First-principles data

Formula	Space group	System	Functional	Energy of formation [eV]
Zr3PbO8	I-42m	neutral Zr vacancy (4-fold site), 24-atom cell, from the pure elements	r2SCAN meta-GGA	16.81